According to r2SCAN+rVV10, BiCs₃Te₃ (P2₁3, #198) (temperature: 300) has a κL along the highest-κ direction at room temperature (r2SCAN, BTE) of 0.18 W/(m·K), an average LTC at room temperature excluding isotope scattering, from r2SCAN Boltzmann transport calculations of 0.18 W/(m·K), a relative weight of four-phonon processes in the scattering of heat-conducting phonons at room temperature (r2SCAN Boltzmann transport) of 11.0 %, a r2SCAN BTE mean free path Λ50 at 50% thermal conductivity accumulation at room temperature of 9.4 nm, an aa component of the lattice thermal conductivity tensor at room temperature (BTE with r2SCAN force constants) of 0.18 W/(m·K) and a phonon thermal conductivity along b at room temperature from r²SCAN Boltzmann transport calculations of 0.18 W/(m·K). According to r2SCAN+rVV10, La₂CaTe₄ (I-42d, #122) has a κL along the highest-κ direction at room temperature (r2SCAN, BTE) of 1.01 W/(m·K). At the r²SCAN level, Ag2In2Te3Se (C2) (temperature: 300) shows a κL along the highest-κ direction at room temperature (r2SCAN, BTE) of 1.56 W/(m·K), an average LTC at room temperature excluding isotope scattering, from r2SCAN Boltzmann transport calculations of 1.46 W/(m·K), a relative weight of four-phonon processes in the scattering of heat-conducting phonons at room temperature (r2SCAN Boltzmann transport) of 25.8 %, a r2SCAN BTE mean free path Λ50 at 50% thermal conductivity accumulation at room temperature of 110.9 nm, an aa component of the lattice thermal conductivity tensor at room temperature (BTE with r2SCAN force constants) of 1.44 W/(m·K) and a phonon thermal conductivity along b at room temperature from r²SCAN Boltzmann transport calculations of 1.41 W/(m·K). According to r²SCAN, LaGeAsO₆ (P312, #149) (temperature: 300) has a κL along the highest-κ direction at room temperature (r2SCAN, BTE) of 11.31 W/(m·K), an average LTC at room temperature excluding isotope scattering, from r2SCAN Boltzmann transport calculations of 10.16 W/(m·K), a relative weight of four-phonon processes in the scattering of heat-conducting phonons at room temperature (r2SCAN Boltzmann transport) of 4.0 %, a r2SCAN BTE mean free path Λ50 at 50% thermal conductivity accumulation at room temperature of 23.5 nm, an aa component of the lattice thermal conductivity tensor at room temperature (BTE with r2SCAN force constants) of 11.31 W/(m·K) and a phonon thermal conductivity along b at room temperature from r²SCAN Boltzmann transport calculations of 11.31 W/(m·K). According to r²SCAN, spinel MgRh2O4 (Fd-3m) (temperature: 300) has a κL along the highest-κ direction at room temperature (r2SCAN, BTE) of 55.90 W/(m·K), an average LTC at room temperature excluding isotope scattering, from r2SCAN Boltzmann transport calculations of 56.20 W/(m·K), a relative weight of four-phonon processes in the scattering of heat-conducting phonons at room temperature (r2SCAN Boltzmann transport) of 2.7 %, a r2SCAN BTE mean free path Λ50 at 50% thermal conductivity accumulation at room temperature of 205.5 nm, an aa component of the lattice thermal conductivity tensor at room temperature (BTE with r2SCAN force constants) of 55.90 W/(m·K) and a phonon thermal conductivity along b at room temperature from r²SCAN Boltzmann transport calculations of 55.90 W/(m·K). At the r2SCAN+rVV10 level, Al₃MgSiP₅ (C222₁, #20) (temperature: 300) shows a κL along the highest-κ direction at room temperature (r2SCAN, BTE) of 42.65 W/(m·K), an average LTC at room temperature excluding isotope scattering, from r2SCAN Boltzmann transport calculations of 39.97 W/(m·K), a relative weight of four-phonon processes in the scattering of heat-conducting phonons at room temperature (r2SCAN Boltzmann transport) of 7.5 %, a r2SCAN BTE mean free path Λ50 at 50% thermal conductivity accumulation at room temperature of 250.1 nm, an aa component of the lattice thermal conductivity tensor at room temperature (BTE with r2SCAN force constants) of 33.42 W/(m·K) and a phonon thermal conductivity along b at room temperature from r²SCAN Boltzmann transport calculations of 42.20 W/(m·K). According to r²SCAN, TaDyPbSrO₆ (P2₁/c, #14) (temperature: 300) has a κL along the highest-κ direction at room temperature (r2SCAN, BTE) of 1.47 W/(m·K), an average LTC at room temperature excluding isotope scattering, from r2SCAN Boltzmann transport calculations of 1.40 W/(m·K), a relative weight of four-phonon processes in the scattering of heat-conducting phonons at room temperature (r2SCAN Boltzmann transport) of 11.4 %, a r2SCAN BTE mean free path Λ50 at 50% thermal conductivity accumulation at room temperature of 14.7 nm, an aa component of the lattice thermal conductivity tensor at room temperature (BTE with r2SCAN force constants) of 1.37 W/(m·K) and a phonon thermal conductivity along b at room temperature from r²SCAN Boltzmann transport calculations of 1.40 W/(m·K). At the r²SCAN level, ordered RuSe₀.₅S₁.₅ (P2₁, #4) (temperature: 300) shows a κL along the highest-κ direction at room temperature (r2SCAN, BTE) of 21.10 W/(m·K), an average LTC at room temperature excluding isotope scattering, from r2SCAN Boltzmann transport calculations of 20.98 W/(m·K), a relative weight of four-phonon processes in the scattering of heat-conducting phonons at room temperature (r2SCAN Boltzmann transport) of 1.9 %, a r2SCAN BTE mean free path Λ50 at 50% thermal conductivity accumulation at room temperature of 90.0 nm, an aa component of the lattice thermal conductivity tensor at room temperature (BTE with r2SCAN force constants) of 19.96 W/(m·K) and a phonon thermal conductivity along b at room temperature from r²SCAN Boltzmann transport calculations of 19.89 W/(m·K). At the r2SCAN+rVV10 level, SnSr₁₀RbSb₉ (Iba2, #45) (temperature: 300) shows a κL along the highest-κ direction at room temperature (r2SCAN, BTE) of 0.42 W/(m·K), an average LTC at room temperature excluding isotope scattering, from r2SCAN Boltzmann transport calculations of 0.41 W/(m·K), a relative weight of four-phonon processes in the scattering of heat-conducting phonons at room temperature (r2SCAN Boltzmann transport) of 12.0 %, a r2SCAN BTE mean free path Λ50 at 50% thermal conductivity accumulation at room temperature of 13.6 nm, an aa component of the lattice thermal conductivity tensor at room temperature (BTE with r2SCAN force constants) of 0.42 W/(m·K) and a phonon thermal conductivity along b at room temperature from r²SCAN Boltzmann transport calculations of 0.39 W/(m·K). At the r2SCAN+rVV10 level, KGaSb4 (Pnma) (temperature: 300) shows a κL along the highest-κ direction at room temperature (r2SCAN, BTE) of 3.46 W/(m·K), an average LTC at room temperature excluding isotope scattering, from r2SCAN Boltzmann transport calculations of 1.65 W/(m·K), a relative weight of four-phonon processes in the scattering of heat-conducting phonons at room temperature (r2SCAN Boltzmann transport) of 11.1 %, a r2SCAN BTE mean free path Λ50 at 50% thermal conductivity accumulation at room temperature of 18.0 nm, an aa component of the lattice thermal conductivity tensor at room temperature (BTE with r2SCAN force constants) of 0.75 W/(m·K) and a phonon thermal conductivity along b at room temperature from r²SCAN Boltzmann transport calculations of 3.46 W/(m·K). At the r2SCAN+rVV10 level, AuSi2P3 (Cc) (temperature: 300) shows a κL along the highest-κ direction at room temperature (r2SCAN, BTE) of 7.78 W/(m·K), an average LTC at room temperature excluding isotope scattering, from r2SCAN Boltzmann transport calculations of 7.04 W/(m·K), a relative weight of four-phonon processes in the scattering of heat-conducting phonons at room temperature (r2SCAN Boltzmann transport) of 10.9 %, a r2SCAN BTE mean free path Λ50 at 50% thermal conductivity accumulation at room temperature of 232.3 nm, an aa component of the lattice thermal conductivity tensor at room temperature (BTE with r2SCAN force constants) of 7.43 W/(m·K) and a phonon thermal conductivity along b at room temperature from r²SCAN Boltzmann transport calculations of 6.13 W/(m·K). According to r2SCAN+rVV10, SnGa₃CdP₅ (P1, #1) (temperature: 300) has a κL along the highest-κ direction at room temperature (r2SCAN, BTE) of 24.35 W/(m·K), an average LTC at room temperature excluding isotope scattering, from r2SCAN Boltzmann transport calculations of 25.40 W/(m·K), a relative weight of four-phonon processes in the scattering of heat-conducting phonons at room temperature (r2SCAN Boltzmann transport) of 10.9 %, a r2SCAN BTE mean free path Λ50 at 50% thermal conductivity accumulation at room temperature of 490.1 nm, an aa component of the lattice thermal conductivity tensor at room temperature (BTE with r2SCAN force constants) of 23.31 W/(m·K) and a phonon thermal conductivity along b at room temperature from r²SCAN Boltzmann transport calculations of 24.31 W/(m·K). At the r2SCAN+rVV10 level, Bi₂ZnBa₂ (Ibam, #72) shows a κL along the highest-κ direction at room temperature (r2SCAN, BTE) of 1.56 W/(m·K). At the r²SCAN level, Ac₂Si₂O₇ (Pnma, #62) (temperature: 300) shows a κL along the highest-κ direction at room temperature (r2SCAN, BTE) of 1.21 W/(m·K), an average LTC at room temperature excluding isotope scattering, from r2SCAN Boltzmann transport calculations of 1.04 W/(m·K), a relative weight of four-phonon processes in the scattering of heat-conducting phonons at room temperature (r2SCAN Boltzmann transport) of 21.7 %, a r2SCAN BTE mean free path Λ50 at 50% thermal conductivity accumulation at room temperature of 1.8 nm, an aa component of the lattice thermal conductivity tensor at room temperature (BTE with r2SCAN force constants) of 1.21 W/(m·K) and a phonon thermal conductivity along b at room temperature from r²SCAN Boltzmann transport calculations of 1.15 W/(m·K). At the r²SCAN level, InLuCaSrTe₄ (P2/m, #10) (temperature: 300) shows a κL along the highest-κ direction at room temperature (r2SCAN, BTE) of 1.96 W/(m·K), an average LTC at room temperature excluding isotope scattering, from r2SCAN Boltzmann transport calculations of 1.81 W/(m·K), a four-phonon contribution to the total scattering rate of heat-carrying phonons at room temperature (r2SCAN) of 18 %, a r2SCAN BTE mean free path Λ50 at 50% thermal conductivity accumulation at room temperature of 15.9 nm, an aa component of the lattice thermal conductivity tensor at room temperature (BTE with r2SCAN force constants) of 1.81 W/(m·K) and a phonon thermal conductivity along b at room temperature from r²SCAN Boltzmann transport calculations of 1.96 W/(m·K). At the r2SCAN+rVV10 level, Sb2Te3 (Pnma) (temperature: 300) shows a κL along the highest-κ direction at room temperature (r2SCAN, BTE) of 1.64 W/(m·K), an average LTC at room temperature excluding isotope scattering, from r2SCAN Boltzmann transport calculations of 0.91 W/(m·K), a relative weight of four-phonon processes in the scattering of heat-conducting phonons at room temperature (r2SCAN Boltzmann transport) of 8.8 % and a r2SCAN BTE mean free path Λ50 at 50% thermal conductivity accumulation at room temperature of 16.3 nm. According to r²SCAN, YSi₉O₂ (P-3m1, #164) (temperature: 300) has a κL along the highest-κ direction at room temperature (r2SCAN, BTE) of 23.94 W/(m·K), an average LTC at room temperature excluding isotope scattering, from r2SCAN Boltzmann transport calculations of 19.47 W/(m·K), a relative weight of four-phonon processes in the scattering of heat-conducting phonons at room temperature (r2SCAN Boltzmann transport) of 8.3 %, a r2SCAN BTE mean free path Λ50 at 50% thermal conductivity accumulation at room temperature of 39.2 nm, an aa component of the lattice thermal conductivity tensor at room temperature (BTE with r2SCAN force constants) of 23.94 W/(m·K) and a phonon thermal conductivity along b at room temperature from r²SCAN Boltzmann transport calculations of 23.94 W/(m·K). At the r2SCAN+rVV10 level, W₂TeSeS₂ (Pm, #6) (temperature: 300) shows a κL along the highest-κ direction at room temperature (r2SCAN, BTE) of 53.13 W/(m·K), an average LTC at room temperature excluding isotope scattering, from r2SCAN Boltzmann transport calculations of 33.93 W/(m·K), a relative weight of four-phonon processes in the scattering of heat-conducting phonons at room temperature (r2SCAN Boltzmann transport) of 2.1 %, a r2SCAN BTE mean free path Λ50 at 50% thermal conductivity accumulation at room temperature of 171.3 nm, an aa component of the lattice thermal conductivity tensor at room temperature (BTE with r2SCAN force constants) of 40.92 W/(m·K) and a phonon thermal conductivity along b at room temperature from r²SCAN Boltzmann transport calculations of 53.13 W/(m·K). According to r²SCAN, CaSi₃F (P-3m1, #164) (temperature: 300) has a κL along the highest-κ direction at room temperature (r2SCAN, BTE) of 16.70 W/(m·K), an average LTC at room temperature excluding isotope scattering, from r2SCAN Boltzmann transport calculations of 14.30 W/(m·K), a relative weight of four-phonon processes in the scattering of heat-conducting phonons at room temperature (r2SCAN Boltzmann transport) of 10.2 %, a r2SCAN BTE mean free path Λ50 at 50% thermal conductivity accumulation at room temperature of 28.3 nm, an aa component of the lattice thermal conductivity tensor at room temperature (BTE with r2SCAN force constants) of 16.70 W/(m·K) and a phonon thermal conductivity along b at room temperature from r²SCAN Boltzmann transport calculations of 16.70 W/(m·K). According to r2SCAN+rVV10, BiSr₄AsO (I4mm, #107) has a κL along the highest-κ direction at room temperature (r2SCAN, BTE) of 2.08 W/(m·K). According to r2SCAN+rVV10, VCu₃TeS₃ (R3m, #160) (temperature: 300, grain: 50) has a κL along the highest-κ direction at room temperature (r2SCAN, BTE) of 9.46 W/(m·K), an average LTC at room temperature excluding isotope scattering, from r2SCAN Boltzmann transport calculations of 9.57 W/(m·K), a relative weight of four-phonon processes in the scattering of heat-conducting phonons at room temperature (r2SCAN Boltzmann transport) of 13.0 %, a r2SCAN BTE mean free path Λ50 at 50% thermal conductivity accumulation at room temperature of 129.1 nm, an aa component of the lattice thermal conductivity tensor at room temperature (BTE with r2SCAN force constants) of 9.15 W/(m·K) and a phonon thermal conductivity along b at room temperature from r²SCAN Boltzmann transport calculations of 9.15 W/(m·K). At the r2SCAN+rVV10 level, antiperovskite BiMg₃N (temperature: 300) shows a κL along the highest-κ direction at room temperature (r2SCAN, BTE) of 6.98 W/(m·K), an average LTC at room temperature excluding isotope scattering, from r2SCAN Boltzmann transport calculations of 7.13 W/(m·K), a relative weight of four-phonon processes in the scattering of heat-conducting phonons at room temperature (r2SCAN Boltzmann transport) of 6.2 %, a r2SCAN BTE mean free path Λ50 at 50% thermal conductivity accumulation at room temperature of 32.1 nm, an aa component of the lattice thermal conductivity tensor at room temperature (BTE with r2SCAN force constants) of 6.98 W/(m·K) and a phonon thermal conductivity along b at room temperature from r²SCAN Boltzmann transport calculations of 6.98 W/(m·K). According to r²SCAN, BaZn2As2 (P-3m1) (temperature: 300) has a κL along the highest-κ direction at room temperature (r2SCAN, BTE) of 4.51 W/(m·K), an average LTC at room temperature excluding isotope scattering, from r2SCAN Boltzmann transport calculations of 4.02 W/(m·K), a relative weight of four-phonon processes in the scattering of heat-conducting phonons at room temperature (r2SCAN Boltzmann transport) of 8.5 %, a r2SCAN BTE mean free path Λ50 at 50% thermal conductivity accumulation at room temperature of 40.0 nm, an aa component of the lattice thermal conductivity tensor at room temperature (BTE with r2SCAN force constants) of 4.51 W/(m·K) and a phonon thermal conductivity along b at room temperature from r²SCAN Boltzmann transport calculations of 4.51 W/(m·K). At the r²SCAN level, ordered Hf₁.₅Zr₁.₅N₄ (Pmmn, #59) (temperature: 300) shows a κL along the highest-κ direction at room temperature (r2SCAN, BTE) of 14.67 W/(m·K), an average LTC at room temperature excluding isotope scattering, from r2SCAN Boltzmann transport calculations of 8.75 W/(m·K), a relative weight of four-phonon processes in the scattering of heat-conducting phonons at room temperature (r2SCAN Boltzmann transport) of 8.6 %, a r2SCAN BTE mean free path Λ50 at 50% thermal conductivity accumulation at room temperature of 14.6 nm, an aa component of the lattice thermal conductivity tensor at room temperature (BTE with r2SCAN force constants) of 14.67 W/(m·K) and a phonon thermal conductivity along b at room temperature from r²SCAN Boltzmann transport calculations of 5.42 W/(m·K).